Calculated properties

We ran r2SCAN on Pd8InSi2 (C2/m) and found that its Im ε_inter at ħω = 0.5 eV is 93, its Im ε_inter at ħω = 0.75 eV is 50, its Im ε_inter at ħω = 1 eV is 37, its Im ε_inter at ħω = 1.25 eV is 23, its Im ε_inter at ħω = 1.5 eV is 20 and its Im ε_inter at ħω = 2 eV is 14. We ran r2SCAN on Ac2MnSbS6 (P21/c) and found that its magnetic moment at the Mn site is 4.03 Bohr magnetons and its magnetic moment at the Sb site is -0.05 Bohr magnetons. When Ni3SiP (Pmc21) is calculated with r2SCAN, the reflectivity at 450 nm is 51 %, the reflectivity at 550 nm is 56 %, the reflectivity at 633 nm is 57 % and the reflectivity at 650 nm is 57 %. When Sr6GaSi2 (Immm) is calculated with r2SCAN, the modulus of elasticity in shear is 18.0 GPa, the modulus of elasticity is 43.5 GPa, the Poisson coefficient is 0.21, the volumetric mass density is 3.37 g cm⁻³, the bulk modulus (K) is 24.8 GPa and the universal anisotropy index A^U is 0.20. When SrCuOsO5 (C2/c) is calculated with r2SCAN, the mean atomic volume is 13.1 Å³/atom. When Gd3MnAlS7 (P63) is calculated with r2SCAN, the elastic tensor component C11 is 112 GPa, the elastic tensor component C12 is 34.1 GPa, the elastic tensor component C13 is 45.2 GPa, the elastic tensor component C33 is 94.3 GPa and the elastic tensor component C44 is 41.3 GPa. When Sr2NiRh3Ga4 (P-4m2) is calculated with r2SCAN, the modulus of elasticity in shear is 31.8 GPa, the modulus of elasticity is 86.4 GPa, the Poisson coefficient is 0.36, the volumetric mass density is 7.32 g cm⁻³, the bulk modulus (K) is 102 GPa and the universal anisotropy index A^U is 0.25. We ran r²SCAN + spin-orbit coupling on Li2ZrSe2S (Immm) and found that its spin splitting ΔEVB is 0.00 meV, its valence-band spin-splitting coefficient α is 0.00 eV Å, its conduction-electron spin splitting is 0.00 meV and its conduction-band spin-splitting coefficient α is 0.00 eV Å. When Mg2GaCrN4 (Pmn21) is calculated with r2SCAN, the Nv at 300 K is 3.3e+20 per cm³, the separation of the two highest valence bands in the VBM spin channel is 0.00 eV and the energy separation between the spin-up and spin-down valence-band maxima is 1.54 eV. We ran r2SCAN on NaBeB3O6 (Pna21) and found that its hole eff. mass (c direction) is 7.9 m₀, its b-axis hole effective mass is 9.3 m₀ and its hole effective mass along a is 24 m₀. When K2Cd2PoO6 (C2/m) is calculated with r²SCAN + spin-orbit coupling, the spin splitting ΔEVB is 0.00 meV, the valence-band spin-splitting coefficient α is 0.00 eV Å, the conduction-electron spin splitting is 0.00 meV and the conduction-band spin-splitting coefficient α is 0.00 eV Å. When La2MgS4 (Pnma) is calculated with r²SCAN+rVV10, the effective mass of electrons along the crystallographic b axis is 0.60 m₀, the electron effective mass along c is 2.1 m₀ and the electron effective mass along [100] is 2.6 m₀. We ran r2SCAN on Hf3Mn8Al (P3m1) and found that its mean atomic volume is 15.2 Å³/atom. When SnP4 (P21/c) is calculated with HSE06, the computed band gap with SOC is 0.00 eV. We ran r2SCAN on La8RhZn2 (C2/m) and found that its spectral extent of optical hyperbolicity is 0.00 eV and its average interband ε₂ between 800 and 2500 nm is 52. When ScZrCu6 (Pmm2) is calculated with r2SCAN, the E_f is -0.16 eV atom⁻¹. When LiYBr4 (P2/m) is calculated with r²SCAN+rVV10, the E above hull is 15 meV atom⁻¹, the cohesive energy is 3.97 eV atom⁻¹ and the volumetric mass density is 3.95 g cm⁻³. When Ag9GaAl2 (P4/mmm) is calculated with r2SCAN, the real part of the relative permittivity at 633 nm is -19 and the imaginary relative permittivity (2nk) at 633 nm is 8.9. We ran r2SCAN on Pd7AlP2Te2 (I4/mmm) and found that its 5s-projected electron count per Te site in the occupied bands is 1.8, its band center ε_5s − EF of occupied Te states is -11.56 eV, its 5p-projected electron count per Te site in the occupied bands is 4.1 and its band center ε_5p − EF of occupied Te states is -3.41 eV. We ran r2SCAN on Ca2Pt2Ge (C2/c) and found that its unscreened plasma frequency is 3.54 eV, its square root of the mean-square Fermi velocity is 4.68 ×10⁵ m/s, its bulk resistivity × electron mean free path is 19.9 ×10⁻¹⁶ Ω m², its smallest principal plasma frequency is 2.34 eV, its max. plasma freq. is 5.15 eV and its ρλ along the most favorable axis is 10.3 ×10⁻¹⁶ Ω m². When Y2Ru5SiB2 (P4/mbm) is calculated with r2SCAN, the real part of the relative permittivity at 633 nm is 3.0 and the imaginary relative permittivity (2nk) at 633 nm is 13. When AuSb (P63/mmc) is calculated with r2SCAN, the shortest Au–Au distance is 2.80 Å and the shortest Au–Sb bond length is 2.91 Å. We ran r²SCAN+rVV10 on Cs2Te5 (Cmcm) and found that its E_f is -0.69 eV atom⁻¹. When Y3NiAlS7 (P63) is calculated with r2SCAN, the average Bader charge of Y is 2.06 e, the average Bader charge of Ni is 0.81 e, the average Bader charge of Al is 2.36 e and the average Bader charge of S is -1.34 e.